Simulation summary

Ag2SiTe3 (Cmc21); DFT (PBEsol); electron effective mass: 0.07 m0
BaBiSbB2O7 (R3); DFT (r2SCAN); electron effective mass: 0.63 m0
CdBr2 (cadmium bromide) (R-3m), 2D slab, N = 2 layers; DFT-LDA; electron effective mass: 0.28 m0
Ag2SnSTe2 (Cmc21); r²SCAN+D3(BJ) (remark: doubtful: the gap is so narrow that the bands may be inverted); electron effective mass: 0.07 m0
KLi2F3 (I4/mmm); hybrid DFT (HSE06); electron effective mass: 0.61 m0
HfPt2Se4TeS (P1); rev-vdW-DF2 (remark: doubtful); electron effective mass: 0.45 m0
ordered Mg0.75Zn0.25InAsSe (R3m); DFT (r2SCAN); electron effective mass: 0.08 m0
ordered Ga0.4Al0.6As0.2Sb0.8 (Cm); rMS-RPBEl (remark: doubtful); electron effective mass: 0.08 m0
Cd2SnPbP4 (I-4); HSEsol; electron effective mass: 0.05 m0
Rb4RhO4 (C2/m); DFT (r2SCAN) (remark: doubtful); electron effective mass: 3.78 m0
BiAsSe3 (R3m); r²SCAN+rVV10; electron effective mass: 0.21 m0
CaAlAsO (P63mc); DFT (r2SCAN) (remark: doubtful); electron effective mass: 0.32 m0
Sn2PtS4Se2 (Cm); rev-vdW-DF2; electron effective mass: 0.75 m0
HfS2 (R-3m); r²SCAN+D3(BJ); electron effective mass: 0.47 m0
Cs2ZnSnTe2Se2 (C2); DFT (r2SCAN) (remark: doubtful); electron effective mass: 0.54 m0
SnZnHg2S4 (P-42m); DFT (r2SCAN); electron effective mass: 0.43 m0